With r²SCAN+U, we obtain for cubic NaTl2CeF6 [Fm-3m] (remark: the magnetic order is undecided) a maximum on-site magnetic moment of 0.92 Bohr magnetons, a magnetisation μ$_{0M}$ of 0.06 T and an E(lowest non-FM order) − E(FM) of 0.0 meV per magnetic atom.
Calculations on Cs$_6$AuSbTe [P$\bar{6}$, No. 174] with DFT-HSE06 yield a theoretical band gap of 0.9 eV.
With DFT-r2SCAN, we obtain for double perovskite Cs$_2$KAgF$_6$ a mass density of 4.48 g/cc, a ΔE vs. competing phases of -39 meV atom⁻¹ and an E$_{coh}$ of 3.41 eV/atom.
Calculations on Ba$_2$CrWO$_6$ [I4/mmm, No. 139] with DFT-r2SCAN yield a V/N of 14 Å3/atom.
With DFT-r2SCAN, we obtain for FeF$_4$ [Cmmm, No. 65] a V/N of 13 Å3/atom.
With DFT-r2SCAN, we obtain for La3Pd5Si [Imma] a mass density of 8.56 g/cc, a ΔE vs. competing phases of -8 meV atom⁻¹, an E$_{coh}$ of 5.02 eV/atom and an electronic DOS g(E$_F$) of 0.473 per eV per atom.
Calculations on NaZr2AsTe2 [R-3m] with r²SCAN+rVV10 yield a compression modulus of 60 GPa.
With r²SCAN+rVV10, we obtain for K$_2$TlBi [Fm$\bar{3}$m, No. 225] a mass density of 5.76 g/cc and an E$_{coh}$ of 2.01 eV/atom.
With r²SCAN+U, we obtain for MnSO4·H2O [C2/c] a compression modulus of 47 GPa.
With DFT-r2SCAN, we obtain for Cu$_6$CrO$_8$Cl [Fm$\bar{3}$m, No. 225] a mass density of 5.51 g/cc, an E$_{coh}$ of 4.20 eV/atom and an electronic DOS g(E$_F$) of 0.07 per eV per atom.
With DFT-r2SCAN, we obtain for L12 Pt3Sn [Pm-3m] a mass density of 17.92 g/cc, an E$_{coh}$ of 5.47 eV/atom and an electronic DOS g(E$_F$) of 0.30 per eV per atom.
Calculations on BiSnSbO$_6$ [P6$_3$22, No. 182] with DFT-r2SCAN yield a V/N of 14 Å3/atom.
Calculations on Pb$_2$ZnWO$_6$ [R3, No. 146] with DFT-r2SCAN yield a V/N of 13 Å3/atom.
Calculations on Se$_6$Br$_3$Cl [P1, No. 1] with DFT-HSE06 yield a theoretical band gap of 1.6 eV.
With r²SCAN+U, we obtain for Cr2SiO4 [Fddd] a net spin moment of 0.0 μB per atom.
Calculations on LiFe(PO$_4$)(OH) [P$\bar{1}$, No. 2] with r²SCAN+U yield a net spin moment of 0.0 μB per atom.
With DFT-HSE06, we obtain for KMn$_2$P$_2$ [I4/mmm, No. 139] a theoretical band gap of 0.0 eV.
With r²SCAN+rVV10, we obtain for Gd2WO6 [Ccce] a net spin moment of 0.0 μB per atom.
Calculations on Na$_2$Li$_3$AuSb$_2$ [P6$_3$/mmc, No. 194] with DFT-r2SCAN yield a net spin moment of 0.0 μB per atom.
Calculations on TiAsSe [P4/nmm] with r²SCAN+rVV10 yield a mass density of 6.36 g/cc, a ΔE vs. competing phases of 139 meV atom⁻¹, an E$_{coh}$ of 4.44 eV/atom and an electronic DOS g(E$_F$) of 0.54 per eV per atom.
With DFT-PBE, we obtain for NdSc$_3$(BO$_3$)$_4$ [R32, No. 155] (remark: 4f levels left out) a theoretical E$_g$ (direct) of 4.52 eV.
With DFT-r2SCAN, we obtain for NaPrCr$_2$O$_6$ [Cmmm, No. 65] a degree of spin polarisation of a current flowing in the best direction of 0.0 %, a max. AM spin splitting of 0.00 eV, an average altermagnetic (AM) splitting of opposite-spin bands of 0.000 eV and an energy of the lowest non-altermagnetic order relative to the lowest altermagnetic order of -84.8 meV per magnetic atom.
Calculations on ZnMn2FeO4 [Cmmm] with r²SCAN+U yield a net spin moment of 0.0 μB per atom.
Calculations on K2Cu3(AsO4)3 [I-4] with DFT-r2SCAN (remark: the magnetic order is undecided) yield a net spin moment of 0.2 μB per atom.